Simulation summary

We ran HSE06//r2SCAN+rVV10 on the removal of one surface atom as H2O(g) on surface formed by adsorbing HF on bare rutile SnO2(110) at an areal density of 4.7 nm⁻² (A = 1.29 nm² per surface cell) (remark: not checked against measurements; an upper bound; sensitive to the slab's thickness) and found that its E_rem, lowest value among the sites found, any ligands sourced from the surface is 2.96 eV. When the removal of one surface atom as SiI2(g) on clean (2×2) adatom-reconstructed Si(111) surface, with rest atoms, after uptake of 3.9 I atoms/nm² (A = 1.53 nm² per surface cell) is calculated with RPBE//r2SCAN+rVV10 (remark: not checked against measurements; a rebuilt layer, which a real surface needn't reach; an upper bound), the E_rem, lowest value among the sites found, any ligands sourced from the surface is 3.76 eV. We ran rev-vdW-DF2//r2SCAN+rVV10 on the removal of one surface atom as GeCl(g) on initially adsorbate-free p(2×2) buckled-dimer Si0.5Ge0.5(100), bearing 4.9 adsorbed Cl atoms per nm² (A = 1.23 nm² per surface cell) (remark: not checked against measurements; an upper bound; one random arrangement of the alloy) and found that its E_rem, lowest value among the sites found, any ligands sourced from the surface is 4.33 eV. When the removal of one surface atom as ZrO2(g) on initially bare ZrN(100), after adsorbing 14.3 O per nm² (0.84 nm² cell) is calculated with r2SCAN+rVV10 (remark: not checked against measurements; a rebuilt layer, which a real surface needn't reach; an upper bound; the slab may be too thin), the E_rem, lowest value among the sites found, any ligands sourced from the surface is 9.02 eV. We ran rev-vdW-DF2//r2SCAN+rVV10 on the removal of one surface atom as InI(g) on InP(110) + 4.1 I/nm² (adsorbed on the bare surface) (A = 1.47 nm² per surface cell) (remark: not checked against measurements; a rebuilt layer, which a real surface needn't reach; an upper bound) and found that its E_rem, lowest value among the sites found, any ligands sourced from the surface is 2.52 eV. When the removal of one surface atom as YF3(g) on fluorinated bixbyite Y2O3(111) slab with 3.1 F_bridge per nm² plus 3.1 adsorbed HF per nm² (A = 1.94 nm² per surface cell) is calculated with HSE06//r2SCAN+rVV10 (remark: not checked against measurements; a rebuilt layer, which a real surface needn't reach; an upper bound), the E_rem, lowest value among the sites found, any ligands sourced from the surface is 6.78 eV. When the removal of one surface atom as CF2(g) on diamond(111), with one H on each top C atom, after adsorbing 2.3 HF per nm² (A = 0.88 nm² per surface cell) is calculated with HSE06//r2SCAN+rVV10 (remark: not checked against measurements; a rebuilt layer, which a real surface needn't reach; an upper bound), the E_rem, lowest value among the sites found, any ligands sourced from the surface is 5.97 eV. When the removal of one surface atom as H2O(g) on initially bare rutile GeO2(110), after adsorbing 5.6 HCl per nm² (1.07 nm² cell) is calculated with RPBE//r2SCAN+rVV10 (remark: not checked against measurements; an upper bound; sensitive to the slab's thickness), the E_rem, lowest value among the sites found, any ligands sourced from the surface is 0.63 eV. When the removal of one surface atom as MgCl2(g) on surface formed by adsorbing 8.7 HCl per nm² on hydroxylated MgO(111) with 13.1 bridging OH groups per nm² (A = 0.92 nm² per surface cell) is calculated with RPBE//r2SCAN+rVV10 (remark: not checked against measurements; a rebuilt layer, which a real surface needn't reach; an upper bound), the E_rem, lowest value among the sites found, any ligands sourced from the surface is 1.20 eV. When the removal of one surface atom as InCl(g) on In0.5Ga0.5As(110) + 8.2 Cl/nm² (adsorbed on the bare surface) (A = 1.46 nm² per surface cell) is calculated with HSE06//r2SCAN+rVV10 (remark: not checked against measurements; a rebuilt layer, which a real surface needn't reach; an upper bound; the alloy is an ordered stand-in), the E_rem, lowest value among the sites found, any ligands sourced from the surface is 1.00 eV. When the removal of one surface atom as SiCl4(g) on rearranged form of bare C54-TiSi2(001), after adsorbing 7.7 Cl per nm² (A = 1.57 nm² per surface cell) is calculated with RPBE//r2SCAN+rVV10 (remark: not checked against measurements; a rebuilt layer, which a real surface needn't reach; an upper bound), the E_rem, lowest value among the sites found, any ligands sourced from the surface is 0.54 eV. We ran rev-vdW-DF2//r2SCAN+rVV10 on the removal of one surface atom as CBr4(g) on 4H-SiC(0001), with one H on each top Si atom, after replacing 9.2 H per nm² by Br (0.98 nm² cell) (remark: not checked against measurements; a rebuilt layer, which a real surface needn't reach; an upper bound; on the hexagonally stacked one of this polytype's two terraces) and found that its E_rem, lowest value among the sites found, any ligands sourced from the surface is 8.90 eV. When the removal of one surface atom as GeH2Cl(g) on Ge(111)-H surface (one H on each top Ge atom) at an adsorbed HCl coverage of 3.2 per nm² (A = 1.25 nm² per surface cell) is calculated with HSE06//r2SCAN+rVV10 (remark: not checked against measurements; a rebuilt layer, which a real surface needn't reach; an upper bound), the E_rem, lowest value among the sites found, any ligands sourced from the surface is 2.76 eV. We ran r2SCAN+rVV10 on the removal of one surface atom as SiS(g) on otherwise bare NiSi(010) slab (Pnma, with b the smallest lattice parameter) carrying 14.2 S adatoms per nm² (A = 1.13 nm² per surface cell) (remark: not checked against measurements; a rebuilt layer, which a real surface needn't reach; an upper bound; the starting surface has a lower form) and found that its E_rem, lowest value among the sites found, any ligands sourced from the surface is 3.82 eV. We ran HSE06//r2SCAN+rVV10 on the removal of one surface atom as H2O(g) on fluorinated anatase TiO2(101), with 5.2 terminal F and 5.2 bridging F per nm², after adsorbing 6.9 HF per nm² (A = 1.16 nm² per surface cell) (remark: not checked against measurements; a rebuilt layer, which a real surface needn't reach; an upper bound) and found that its E_rem, lowest value among the sites found, any ligands sourced from the surface is 0.94 eV. We ran r2SCAN+rVV10 on the removal of one surface atom as AsCl3(g) on GaAs(110) + 3.0 Cl/nm² (adsorbed on the bare surface) (A = 1.35 nm² per surface cell) (remark: not checked against measurements; a rebuilt layer, which a real surface needn't reach; an upper bound) and found that its E_rem, lowest value among the sites found, any ligands sourced from the surface is 4.91 eV. When the removal of one surface atom as AlI2(g) on Al(100) slab, initially bare, with I surface coverage of 9.4 atoms per square nanometre (A = 1.27 nm² per surface cell) is calculated with r2SCAN+rVV10 (remark: not checked against measurements; a rebuilt layer, which a real surface needn't reach; an upper bound), the E_rem, lowest value among the sites found, any ligands sourced from the surface is 2.52 eV. We ran HSE06//r2SCAN+rVV10 on the removal of one surface atom as H2O(g) on fluorinated α-Al2O3(0001) (15.3 bridging F/nm²) after adsorption of 2.9 HF/nm² (A = 1.37 nm² per surface cell) (remark: not checked against measurements; a rebuilt layer, which a real surface needn't reach; an upper bound) and found that its E_rem, lowest value among the sites found, any ligands sourced from the surface is 0.92 eV. When the removal of one surface atom as Cu(g) on Cu(111) slab, initially bare, with Br surface coverage of 18.2 atoms per square nanometre (A = 0.66 nm² per surface cell) is calculated with r2SCAN+rVV10 (remark: not checked against measurements; a lower structure may exist; a rebuilt layer, which a real surface needn't reach; an upper bound; r2SCAN+rVV10's magnetism here may be an artefact), the E_rem, lowest value among the sites found, any ligands sourced from the surface is 3.96 eV. We ran rev-vdW-DF2//r2SCAN+rVV10 on the removal of one surface atom as MoBr4(g) on Mo(211) slab, initially bare, with Br surface coverage of 6.2 atoms per square nanometre (A = 0.97 nm² per surface cell) (remark: not checked against measurements; an upper bound; r2SCAN+rVV10's magnetism here may be an artefact) and found that its E_rem, lowest value among the sites found, any ligands sourced from the surface is 9.00 eV. We ran HSE06//r2SCAN+rVV10 on the removal of one surface atom as H2O(g) on initially bare hexagonal La2O3(0001) after adsorption of 3.3 HF per nm² (A = 1.20 nm² per surface cell) (remark: not checked against measurements; a rebuilt layer, which a real surface needn't reach; an upper bound) and found that its E_rem, lowest value among the sites found, any ligands sourced from the surface is 2.24 eV. When the removal of one surface atom as PdF2(g) on Pd(111) slab, initially bare, with F surface coverage of 3.8 atoms per square nanometre (A = 0.79 nm² per surface cell) is calculated with r2SCAN+rVV10 (remark: not checked against measurements; an upper bound; its electronic state is in doubt; r2SCAN+rVV10's magnetism here may be an artefact), the E_rem, lowest value among the sites found, any ligands sourced from the surface is 4.86 eV. When the removal of one surface atom as Co(g) on initially bare Co(0001), after adsorbing 1.6 Cl per nm² (0.63 nm² cell) is calculated with r2SCAN+rVV10 (remark: not checked against measurements; an upper bound), the E_rem, lowest value among the sites found, any ligands sourced from the surface is 6.07 eV. We ran RPBE//r2SCAN+rVV10 on the removal of one surface atom as H2O(g) on HCl/α-MoO3(010) adsorption system (5.4 molecules nm⁻², initially clean surface) (A = 1.29 nm² per surface cell) (remark: not checked against measurements; a rebuilt layer, which a real surface needn't reach; an upper bound; the slab may be too thin) and found that its E_rem, lowest value among the sites found, any ligands sourced from the surface is 3.35 eV.